DFT results

gaseous PtF6, name: platinum hexafluoride
functional: ωB97X-D3(BJ)
Hirshfeld charge on Pt: 1.05 e
lowest Hirshfeld partial charge on any F atom: -0.19 e
highest Hirshfeld charge on any F atom: -0.15 e
Hirshfeld ρ_s(Pt): 1.03
lowest spin population on an individual fluorine atom from Hirshfeld analysis: 0.15
highest Hirshfeld-partitioned spin population at a single F center: 0.19

gaseous PtF4, name: platinum tetrafluoride
functional: ωB97X-D3(BJ)
Hirshfeld charge on Pt: 0.84 e
lowest Hirshfeld partial charge on any F atom: -0.25 e
highest Hirshfeld charge on any F atom: -0.17 e
Hirshfeld ρ_s(Pt): 1.26
lowest spin population on an individual fluorine atom from Hirshfeld analysis: 0.12
highest Hirshfeld-partitioned spin population at a single F center: 0.25

gaseous Pt(PF3)4, name: tetrakis(trifluorophosphine)platinum
functional: ωB97X-D3(BJ)
Hirshfeld charge on Pt: -0.01 e
Hirshfeld charge on each trifluorophosphine ligand: 0.00 e

gaseous PtF4⁺, quartet, cation of: platinum tetrafluoride
functional: ωB97X-D3(BJ)
Hirshfeld charge on Pt: 1.15 e
q_Hirshfeld per F atom: -0.04 e
Hirshfeld ρ_s(Pt): 1.58
Hirshfeld atomic spin population of each F: 0.35